| crystal | space group | system | method | remark | ¹⁷⁷Hf Fermi contact hyperfine interaction [MHz] | dipolar ¹⁷⁷Hf hyperfine coupling constant T (A∥ = a_iso + 2T) [MHz] |
|---|---|---|---|---|---|---|
| HfO2 | Pca21 | La on Hf's site, charge 0, spin 1/2, about C1 symmetry, nucleus: Hf with 7 O at 2.03 to 2.27 Å, 4.01 Å from the atom with the most spin | DD-PBE0 on HSE06 geometries | a lower, rearranged state exists; the electron may be partly the host's own; the isotropic part lacks core polarization | 12.8 | 5.05 |